Calculated properties

Calculations on substitutional Tc on the In site in bixbyite indium sesquioxide (charge +3, spin 1/2, on the In site with 6 O at a mean 2.19 Å, about C2 symmetry, nucleus: In with 6 O at 2.10 to 2.39 Å, 3.92 Å from the atom with the most spin, mean of 2 alike) with HSE06 (remark: the sign means little, as η is near 1) yield a C_Q(¹¹⁵In) of -180 MHz and an EFG asymmetry (V_xx − V_yy)/V_zz of 0.90.
Calculations on a neutral O atom on Sb's site in clean (110)-oriented GaSb surface (1.58 nm² cell) with r2SCAN+rVV10 (remark: includes a rearrangement of the surface; the dopant has lost some of that site's bonds) yield a mean O–host bond length with O one atomic layer below the topmost layer of 1.96 Å, an average bond length between O in the third atomic layer and its host neighbors of 1.98 Å, an average oxygen–host bond distance in the fourth atomic layer of 1.99 Å and a mean bond length ⟨d(O–host)⟩ for O at a site in the 6th atomic layer of 1.99 Å.
Calculations on the band of the C-C stretch of CH bonded to two C and Hf (the lower in wavenumber of 2 such; one mode per cell) at the reacting site before the step O-Hf(C5H5)(NMe2)(OH)* + H2O → O-Hf(C5H5)(OH)2* + HNMe2 (earlier: HfCp(NMe2)3 binds at O-H and loses NMe2 as HNMe2, then H2O replaces the grafted group's NMe2 with OH, releasing HNMe2) on hydroxylated α-cristobalite SiO2(101) (single silanols, 4.9 OH/nm²) (1.6 nm² cell) with rev-vdW-DF2 yield a bond length averaged over the stretching bonds of 1.422 Å.
With optB88-vdW//rev-vdW-DF2, we obtain for BH2OC(CF3)(CHC(CF3)(O))(a) → BHOC(CF3)(CHC(CF3)(O))(a) + H(a) on iridium(100) (remark: the same calculation in rev-vdW-DF2 missed its lab check; a lower, chelated state may have been missed) a reaction barrier measured from the adsorbed reactant of 0.02 eV.
Calculations on substitutional Sb on the S site in cubic S3SeZn4 (space group #215) (an ordered alloy) with r2SCAN (remark: this charge state isn't settled) yield an antimony Bader net charge at a total defect charge of +5 of 1.22 e, an antimony Bader net charge at a total defect charge of +2 of 0.07 e, an antimony Bader net charge at a total defect charge of +1 of -0.16 e and an antimony Bader net charge at a total defect charge of -1 of -0.56 e.
Calculations on the mean spectrum of 8 random O atoms in non-crystalline In-Zn oxide of metal composition In:Zn = 2:1 (defect-free, quenched sample 2, 1 eV broadening, energy scale calibrated to ZnO's measured peak) with LAK with a full core hole on r2SCAN geometries (remark: such values missed their lab check; a learned potential made the glass) yield a leading-edge position of the O K-edge XAS at σ_abs = 0.25 Mb of 531.39 eV, a centroid energy of the O K-edge absorption spectrum between 528 and 548 eV of 538.38 eV, a position of the 1st of 2 absorption peaks at the O K edge of 533.2 eV and a photon energy of O K-edge absorption peak 2 of 2 of 537.2 eV.
With r2SCAN ΔSCF on r2SCAN+rVV10 geometries, we obtain for a C atom (in C7H12NOZr; bonded to 3 H and N; one of 2 alike) of the adsorbed product of the step O-Zr(C5H5)(NMe2)2* + H2O → O-Zr(C5H5)(NMe2)(OH)* + HNMe2 (earlier: ZrCp(NMe2)3 binds at O-H and loses NMe2 as HNMe2) on hydroxylated monoclinic ZrO2(-111), with 4.5 bridging OH per nm² (coverage 0.75 per nm²) (remark: not checked against measurements; the product may have lower forms) an initial-state part of the C 1s shift (relative to C bonded to 3 H and N in gaseous ZrCp(NMe2)3) of 0.42 eV.
With r2SCAN, we obtain for an In atom (bonded to 5 O at 2.10 to 2.28 Å) in amorphous In-Ga-Zn-O (In:Ga:Zn = 2:1:3) (defect-free, quenched sample 7) (remark: such values missed their lab check, which had only other elements; a learned potential made the glass) a ¹¹⁵In C_Q of 178 MHz and an electric-field-gradient (EFG) asymmetry η of 0.28.
Calculations on the TS of the ligand exchange BBr2CH3(g) + Al(CH3)3(g) → BBr(CH3)2(g) + Al(CH3)2Br(g) (singlet path) with ωB97X-D3(BJ) yield a d(Al–Br) of the forming bond of 2.61 Å and a Mayer bond order of the developing aluminum–bromine bond of 0.35.
With LAK on r2SCAN geometries, we obtain for a Zn atom (bonded to 4 O and 1 H; to 4 O without the defect; 1.74 Å from the defect) at an O vacancy holding two H (charge +2; as one H on metal and a hydroxyl; the missing O was bonded to 3 In and 1 Zn; nearest metals Zn at 1.7 Å, In at 2.0 Å, In at 2.6 Å, In at 3.0 Å and In at 3.6 Å) in non-crystalline In-Zn oxide of metal composition In:Zn = 1:3 (remark: such values missed their lab check; a learned potential made the glass) a nuclear quadrupole coupling constant C_Q of ⁶⁷Zn of 21.8 MHz.
With rev-vdW-DF2, we obtain for an ordered monolayer of the phosphonic acid C4H11O3P (R-PO(OH)2 → RPO3H* + H*, R = butyl, H* on a surface anion) on bare tetragonal SrTiO3(001), TiO2-ended (remark: not checked against measurements; a small difference, which magnifies errors; at one density or more, a proton has passed between the heads, so the equation gives their average form) a ΔE_rxn per additional molecule for a coverage change from 3.30 to 4.95 nm⁻² (exothermic if negative) of -1.3 eV.
With PBE0-D3(BJ) on r2SCAN+rVV10 geometries, we obtain for the reaction Si-O + CH3OH → Si-OCH3 + H-O of one molecule with one Si-O bond in amorphous Zn2SiO4 (at one 1.65 Å bond picked as typical, with the attacked Si bonded to 4 O, and the leaving O to 1 Si and 2 Zn at angles of 90° and 161° to the bond) (remark: a learned potential made the glass; the attacked bond doesn't fully break) a calculated gamma-point energy gap of the simulation cell at the TS geometry of 4.67 eV and a calculated Γ–Γ gap of the periodic cell in the product configuration of 4.80 eV.
Calculations on a Si vacancy paired with substitutional Sn on the Ge site in zinc-blende GeSi (space group #216) (an ordered alloy, charge +1, spin 1/2, about Cs symmetry, nucleus: Si with 3 Ge at 2.39 to 2.44 Å and 1 Sn at 2.68 Å, 5.86 Å from the atom with the most spin) with r2SCAN on HSE06 geometries (remark: sensitive to the k-mesh) yield a site spin magnetisation (Voronoi-cell integration) of 0.070 electrons.
With r2SCAN ΔSCF on r2SCAN+rVV10 geometries, we obtain for a C atom (in C5HF6O2; bonded to O and 2 C; one of 2 alike) of reacted hexafluoroacetylacetone (enol) (split into C5HF6O2 (on Zn) and H (on O)) on hydroxylated wurtzite ZnO(10-10), with 3.0 terminal OH, 3.0 bridging OH and 3.0 H2O per nm² (coverage 0.75 per nm²) (remark: not checked against measurements; other products may be lower; less sure, as electrons probably drifted into a level that the hole pulls down) a core-level C 1s binding-energy shift (relative to C bonded to O and 2 C in gaseous Hhfac, a mean over 2 such atoms) of -2.20 eV and a final-state (screening) part of the C 1s shift (relative to C bonded to O and 2 C in gaseous Hhfac, a mean over 2 such atoms) of -1.39 eV.
Calculations on a Ga atom (bonded to 4 O; 3.64 Å from the defect) at an O vacancy (charge +2; the missing O was bonded to 3 In; nearest metals In at 2.2 Å, In at 2.3 Å, In at 2.4 Å, Ga at 3.6 Å and Ga at 3.8 Å) in amorphous In-Ga oxide (In:Ga = 3:1) with HSE06 on r2SCAN geometries (remark: such values missed their lab check; a learned potential made the glass; includes a lasting rearrangement of the glass; the sign means little, as η is near 1) yield a ⁷¹Ga C_Q of -12.9 MHz.
Calculations on interstitial F paired with substitutional Mg on the Si site in 4H-carborundum (4H polytype, charge +1, spin 1, on the quasi-cubic site of Si, about Cs symmetry, nucleus: F with 1 C at 1.45 Å and 1 Mg at 1.78 Å, part of the defect, 2.53 Å from the atom with the most spin) with PBEsol on HSE06 geometries (remark: in a test radical the isotropic part was over 25% off the all-electron value) yield an isotropic part of the fluorine-19 hyperfine coupling of 19.3 MHz and a ¹⁹F axial hyperfine parameter (A∥ − a_iso)/2 of 21.7 MHz.
With RPBE, we obtain for a 4-atom rhenium cluster adsorbed on θ-TaN(0001) whose next N sites are all filled by NH (lowest form found, unreacted with the surface) (remark: the same calculation in r2SCAN+rVV10 missed its lab check; rests on an intact structure that is metastable against reacting with the surface; an idealized termination) an island binding energy per atom with respect to well-separated adatoms (> 0 if bound) of 1.43 eV, an energy cost of splitting off one atom as an isolated adatom of 1.20 eV, an energy per atom relative to the bulk metal of 3.33 eV, a cohesive energy per atom of the adsorbed cluster, including its bonding to the surface, vs. free atoms (positive = bound) of 3.71 eV and an energy to split into supported clusters of 2 and 2 atoms of 1.75 eV.
With ωB97M-V/SMD//B3LYP-D4 with no outer waters, we obtain for aqueous [Ca(H2SiO4)(H2O)6] (capped octahedral, singlet, ligand bound by 1 O, protonated at O ×2; ligand, in any protonation state: silicate) a HOMO eigenvalue of -9.524 eV, an orbital energy of the possibly diffuse LUMO of 0.436 eV, a ΔG_solv (implicit solvent) of -303.8 kJ mol⁻¹ and a molecular dipole moment of 25.19 D.
With rev-vdW-DF2, we obtain for the reaction WBr5(g) + 5/2 CH3OH(g) → W(s) + 5/2 HCHO(g) + 5 HBr(g) (remark: this method missed its lab check, putting depositions too far uphill) an electronic energy of reaction of 3.82 eV, a free energy change of the reaction at 200 °C, 1 bar of each gas of 0.56 eV, a free energy change of the reaction at 300 °C, 1 bar of each gas of 0.04 eV and a free energy change of the reaction at 400 °C, 1 bar of each gas of -0.48 eV.
Calculations on an H atom (of a hydroxyl; nearest O at 0.987 and 1.87 Å; its O has Ga at 1.90 Å (which has 4 O), Zn at 1.98 Å (4 O), Zn at 2.46 Å (3 O)) at interstitial H (charge -1; as a hydroxyl; nearest metals Ga at 2.4 Å, Zn at 2.5 Å, Zn at 2.6 Å, Zn at 2.6 Å and Ga at 2.7 Å) in non-crystalline Ga-Zn oxide of metal composition Ga:Zn = 2:1 with LAK on r2SCAN geometries (remark: such values missed their lab check, which had only other elements; a learned potential made the glass; metals trap two of the electrons; includes a lasting rearrangement of the glass) yield a C_Q(²H) of 0.225 MHz and an electric-field-gradient (EFG) asymmetry η of 0.05.
Calculations on substitutional K on the In site in tetragonal AlInP2 (space group #115) with DD-RSH-CAM yield a ZPL energy for hole capture by the -2 charge state of 1.30 eV, a Franck–Condon relaxation energy on hole trapping by the -2 charge state of 0.33 eV, an avg. phonon energy (h⁺ capture at q = -2) of 25 meV, a lower-bound Huang-Rhys factor for capture of a hole by the defect with charge -2 of 13.1, a classical barrier for nonradiative hole capture in charge state -2 of 0.71 eV and an emission peak energy for radiative hole capture in charge state -2 of 0.97 eV.
Calculations on the reaction SnBr2* + 2 F* → Sn vacancy + SnF2Br2(g) at a top Sn atom (originally bonded to 6 F) on (001) SnF4 surface (1.65 nm² cell) with r2SCAN+rVV10 (remark: not checked against measurements; a state may be metastable) yield an energy required for desorption of the etch product of 3.26 eV.
Calculations on an Al vacancy paired with interstitial C in orthorhombic Al6Re (space group #63) (vacancy on the 8g Al site) with RPBE + defect scattering theory (remark: not checked against measurements; only the initial slope, as a whole at.% may add far less) yield an average residual resistivity per at.% over crystal directions, dilute limit of 84.5 μΩ cm per at.%.
Calculations on the reaction EtCpH* → (EtCp)* + H* on Ni/Si-terminated NiSi(111) precovered with 1.9 (EtCp) per nm² (1.54 nm² cell, EtCpH: 1-ethylcyclopentadiene) with optB88-vdW//rev-vdW-DF2 (remark: the same calculation in rev-vdW-DF2 missed its lab check on clean surfaces' barriers; the clean surface's cell may differ in width) yield a transition-state destabilization relative to the clean surface, both energies referenced to the gas (positive = less stable) of 0.07 eV.
With HSE06, we obtain for substitutional Sn on the Hf site paired with substitutional Si on the Hf site in monoclinic hafnium dioxide (space group #14) (charge -1, spin 1/2, about C1 symmetry, nucleus: O with 2 Hf at 2.01 to 2.11 Å and 1 Sn at 2.07 Å, 2.07 Å from the atom with the most spin) (remark: this charge is never the stable one) a p-projected spin magnetization within the atom's PAW sphere of 0.048 electrons.
Calculations on the reaction N-H* + Ge(OMe)4 → N-Ge(OMe)3* + MeOH (first ligand exchange) on β-Si3N4(0001) surface with 6.0 NH2/nm² and 6.0 NH/nm² (1.50 nm² cell) with HSE06-D3(BJ)//r2SCAN+rVV10 yield a post-reaction slab LUMO (vs. vacuum, any volatile product removed) of -0.72 eV.
With PBEsol with a finer k-mesh on r2SCAN+rVV10 geometries, we obtain for a Pca2_1 Hf0.5Zr0.5O2(001) ferroelectric capacitor with RuAl(110) top and bottom electrodes in short circuit (8 cation planes thick, ordered alloy, CsCl-type RuAl strained to fit the film, abrupt single-domain model, polarization counted from cubic fluorite, with 1/2 O removed for each outermost cation at its top interface, polarized away from the top interface) (remark: not checked against measurements; includes any change in the interface's reconstruction) an energy relative to the stoichiometric interface (O2 reference at 0 K, uncorrected) of 3.63 eV per O removed.
With CCSD(T)//ωB97X-D3(BJ), we obtain for gaseous TiCl3(NCO) (name: trichloro(isocyanato)titanium) (remark: not checked against measurements; a large triples correction) an electron affinity (vertical) of 2.19 eV, an adiabatic EA of 2.78 eV and a VDE of the anion of 3.28 eV.
Calculations on the gas-phase protolysis RuOF4 + CH3OH → RuO(CH3O)F3 + HF with ωB97X-D3(BJ) yield an entropy change of the reaction at 298 K and 1 bar of -13.7 J/(mol K) and a zero-point energy correction to the reaction enthalpy of -4.8 kJ mol⁻¹.
With r2SCAN, we obtain for an O atom (bonded to 3 In and 1 Ga; 3.02 Å from the defect) at an O vacancy (charge 0; the missing O was bonded to 2 In, 1 Ga and 1 Zn; nearest metals In at 1.4 Å, Ga at 1.7 Å, In at 2.5 Å, Zn at 2.6 Å and In at 3.5 Å) in amorphous In-Ga-Zn oxide (In:Ga:Zn = 10:1:1) (remark: such values missed their lab check; a learned potential made the glass) a NQCC C_Q for ¹⁷O of -1.75 MHz and an electric-field-gradient (EFG) asymmetry η of 0.41.
Calculations on an O atom (bonded to 3 In; 2.83 Å from the defect) at an O vacancy (charge 0; the missing O was bonded to 2 In and 1 Ga; nearest metals In at 1.4 Å, Ga at 1.8 Å, In at 2.9 Å, In at 3.3 Å and Zn at 3.5 Å) in amorphous In-Ga-Zn-O (In:Ga:Zn = 3:1:1) with HSE06 on r2SCAN geometries (remark: such values missed their lab check; a learned potential made the glass; includes a lasting rearrangement of the glass) yield a NQCC C_Q for ¹⁷O of 3.45 MHz.
With transition-state theory on r2SCAN+rVV10, we obtain for an individual Ge atom on an uncovered AlN(10-10) substrate (remark: this method missed its lab check on barriers; assumes that the spin changes freely along the path; only a scale, as the barrier is under 3 kT) a k_hop per path along the easiest direction (T = 400 °C) of 1.8e+11 s⁻¹.